crystal & symmetry & system & method & result \\
\hline
Sn4S3Se5 & Cm & -4.5% biaxial strain in the (010) plane & HSE06@PBE & calculated E$_{g}$^dir 0.769 eV \\
monoclinic O6 Si2 Sn1 & #5 & -1% uniaxial strain along [100] & MACE-MPA-0+D3(BJ) (machine-learned potential) & E$_{strain}$ 0.224 meV per atom; longitudinal stress in uniaxial tension (+) or compression (−) -0.506 GPa \\
orthorhombic RbAgFeO$_{2}$ (rubidium silver iron oxide) & #66 & - & PBE+U & largest local magnetic moment (spin contribution) 4.050 μB \\
CuMnSb & I-4m2 & +0.75% biaxial strain in the (110) plane & PBEsol & strain along the (110) plane normal -0.944 % \\